First-principles data

compound  space group  theory  ρ(300 K) for 8 nm × 8 nm wire [μΩ cm]
NiAs-type scandium monotelluride  -  DFT (PBEsol)  45.8
Hf5O2  C2/c  DFT (PBEsol)  104.8
ScNi2Si2  I4/mmm  DFT (PBEsol)  17.2
Li₃Cd  I4/mmm, No. 139  DFT (PBEsol)  21.0
YPt₈P₂  C2/m, No. 12  DFT (PBEsol)  45.1
FeAl3Si2  Pbcn  DFT (PBEsol)  41.8
HoPtSi  Pnma  DFT (PBEsol)  33.7
Sr₂CuGa  R3m, No. 160  DFT (PBEsol)  62.4